DFT results

crystal; space group; theory; remark; formation energy referenced to the F4̄3m phases of NbFeSb and VFeSb [meV per atom]
NbV₃Fe₄Sb₄; P4̄3m, #215; HSEsol+SOC; doubtful: it includes the strain energy of another functional's geometry; 12.38